formula	system	functional	remark	arithmetic mean of the Br-Al ICOHP over added Br atoms bonded to 1 Al [eV]	ICOBI bond index of the Br–Al bonds, averaged over added Br with Al coordination number 1
AlN(0001), with OH on three in four of the top Al atoms and H2O on the rest, after replacing 9.0 OH per nm² by Br	1.00 nm² cell	r2SCAN+rVV10	a rebuilt layer, which a real surface needn't reach; from a provisional projection; the polar slab has an unscreened field; the starting surface has a lower form	-6.62	0.88